Simulation summary

r²SCAN + T-matrix and Boltzmann transport gives Au at the Si position (Au_Si) in 4H-silicon carbide (4H polytype, 1×10²⁰ cm⁻³ neutral defects on hexagonal Si sites, 3 unpaired electrons each, orientational average) (remark: this method missed its lab check; leaves out scattering by the defect's spin or reorientation) a κ_lat(200 K) of 179 W/mK, a κ_lat(400 K) of 113 W/mK and a κ_lat(600 K) of 84.2 W/mK.